Calculated properties

According to r2SCAN+rVV10, the reaction O-H* + Mn(iPr-amd)2 → O-Mn(iPr-amd)* + HiPr-amd (first ligand exchange; iPr-amd = N,N'-diisopropylacetamidinato) on hydroxylated monoclinic HfO2(-111), with 2.3 terminal OH and 2.3 bridging OH per nm² (1.31 nm² cell) has a Mn-O internuclear distance across the new bond in the optimized product structure of 1.87 Å.
According to r2SCAN+rVV10, the reaction O-Mn(C5H5)* + H2O → O-Mn(OH)* + CpH (co-reactant's ligand exchange; following O-H* + MnCp2 → O-Mn(C5H5)* + CpH; the grafted Mn is bonded to one O and one OH of the surface) on α-cristobalite SiO2(101) with 4.9 single silanols per nm² (1.63 nm² cell) (remark: the reference surface isn't in its lowest form; the reference surface relaxed to a lower form) has a Mn-O internuclear distance across the new bond in the optimized product structure of 1.88 Å.